Simulation summary

At the HSE06 level, CoPt3Ni2Al5Cd [P1, no. 1] (dopants on mutually distant sites) (remark: not the ground state; doubtful: it includes the strain energy of another functional's geometry) shows a binding energy Eb of the defect pair (negative for attraction) of 0.102 eV.
At the BEEF-vdW level, the (110) surface of Ti2Ag5 [I4/mmm, no. 139] (10.2 Å thick layer) shows a calculated bandgap energy of 0.00 eV.
At the SevenNet-0 (machine-learned potential) level, v_{Ru}^{0} in RuIrO4 [I41md, no. 109] (24 atoms per supercell, pure elements as reference) shows a formation energy of 3.50 eV.
At the LDA level, the (101) surface of NbNi2Zn3 [P4/mmm, no. 123] (10.9 Å thick layer) shows a calculated bandgap energy of 0.00 eV.
At the PBEsol level, MnCo3Ni6 [P21/m, no. 11] shows a magnetic moment of 1.19 μB/atom.
According to r2SCAN, Hf substituting for Sb in Cu3SbS4 [Pmn21] (1 in 4) has a cell parameter a of 7.535 Å, a lattice parameter b of 6.533 Å, a c of 6.273 Å, an average bond length at the dopant site (4 nearest neighbors) of 2.410 Å and a relative change in volume per atom of -0.265 %.
According to PBEsol, Sb_{P} (3-fold site) in MgP2 [Cmce, no. 64] (on 1 of 48 sublattice sites) (remark: doubtful: the cell isn't fully relaxed) has a substitutional energy of 0.95 eV.
According to r2SCAN, the (11-20) surface of Ba2PdCuP2 [P-6m2, no. 187] (6.2 Å thick layer) has an avg. NN distance rNN of 2.587 Å, an extent of the slab's atomic coordinates along the surface normal of 4.450 Å and a minimum interatomic distance of 2.246 Å.
According to r2SCAN, Co3Ag2Al3 [C2, no. 5] has a cell parameter a of 5.429 Å, a lattice parameter b of 11.44 Å and a c of 4.428 Å.
According to HSE06, ScTiSnN [P63mc, no. 186] has a density of states within about 0.2 eV of the Fermi energy of 0.374 states/eV per atom.
At the r2SCAN level, La5Zn3 [P4/mmm, no. 123] shows a cell parameter a of 3.831 Å and a c of 15.73 Å.
At the HSE06 level, the (110) surface of Ca3Al2Ge4 [C2/m, no. 12] (3.8 Å thick layer) shows a calculated bandgap energy of 0.55 eV.
At the PET-OMAD-S (machine-learned potential) level, Pd3In [Pm-3m] shows a longitudinal wave velocity of the polycrystalline aggregate of 4.306 km s⁻¹, a polycrystalline shear wave velocity of 1.926 km s⁻¹ and a Debye temperature from elastic wave velocities of 258.6 K.
According to r2SCAN+D3(BJ), Pt_{Zr}^{0} in Zr2PtS6 [P-3m1, no. 164] (36 atoms per supercell, pure elements as reference) has a formation energy of 5.14 eV.
At the PBEsol level, the (11-20) surface of HgSbAs [R3m, no. 160] (3.9 Å thick layer) shows a work function φ of 4.57 eV.
According to HSE06, Cs2AlGaC4O12 [P-1, no. 2] has a density of 3.703 g/cm^3, an avg. NN distance rNN of 1.521 Å, a cell parameter a of 4.765 Å, a lattice parameter b of 7.392 Å, a c of 8.262 Å and an average distance from Al to its 6 nearest neighbors of 1.904 Å.
According to PBEsol, Ba3PdO4 [I4/mmm, no. 139] has a median optical transition energy E_med of 5.961 eV.
At the rVV10 level, the (100) surface of AuAl [Pnma, no. 62] (15.5 Å thick layer) shows a work function φ of 4.50 eV.
According to PBEsol, Mg2Cd6TeSSe6 [P1, no. 1] has an effective mass of electrons of 0.10 mₑ.
According to r2SCAN, Al_{Cd} (site 3 of 3) in ordered Mg0.125Cd0.875Te [I-42m, no. 121] (on 1 of 14 sublattice sites) has a substitutional energy of 1.29 eV.
At the HSE06 level, Sc6Cu2O [P21/c] shows a calculated widest gap in the density of states around EF of 0.245 eV and a calculated gap between the highest occupied and lowest unoccupied levels of 0.245 eV.
At the PET-OMAD-S (machine-learned potential) level, S substituting for Ru in FeSi-type RuSi [P213] (1 in 16) shows a substitutional energy of 2.37 eV.
According to mBEEF, HfZr2Se3Te3 [Cm, no. 8] (remark: doubtful: it includes the strain energy of another functional's geometry) has a formation energy per atom of -1.17 eV atom⁻¹.
At the PBEsol level, Mn3FeB4 [Pm, no. 6] shows a longitudinal wave velocity of the polycrystalline aggregate of 8.883 km s⁻¹, a polycrystalline shear wave velocity of 5.218 km s⁻¹ and a Debye temperature from elastic wave velocities of 860.8 K.
At the PET-OMat-S (machine-learned potential) level, PuAl4 [Imma] (remark: not the ground state; without LO-TO splitting) shows an ω_max(Γ) of 361 cm^-1.
At the PBEsol level, Mg_{Au} in CaAuBi [Cmc21, no. 36] (on 1 of 8 sublattice sites) shows a substitutional energy of 0.78 eV.
At the r2SCAN level, a film, in (110) orientation, of Zr2TaFe (around 9 Å in thickness) (remark: doubtful) shows a magnetic moment of 0.16 μB/atom.
At the r2SCAN level, RbK2Tl3I6 [C2/m, no. 12] shows a V/N of 45.4 Å^3/atom.
At the SCAN+rVV10 level, Pd_{Pt} in Pt2B [P63/mmc, no. 194] (on 1 of 16 sublattice sites) (remark: doubtful: it includes the strain energy of another functional's geometry) shows a substitutional energy of -0.13 eV.
At the LDA level, Au substituting for Co (12-fold site) in Ti4Co7Ge3Si3 [R3m] (1 in 14) (remark: doubtful: it includes the strain energy of another functional's geometry) shows a substitutional energy of 1.87 eV.
According to r2SCAN, Va_{Sb}^{0} in VFeSb [P63/mmc, no. 194] (cell size N_atoms = 36) (remark: doubtful) has an average displacement of first-nearest-neighbor atoms away from the defect site of -0.325 Å and a maximum host-atom displacement of 1.451 Å.
At the PBEsol level, Si_{P} (site 2 of 6) in WMo3P6As2 [Cm, no. 8] (on 1 of 18 sublattice sites) shows a substitutional energy of 0.59 eV.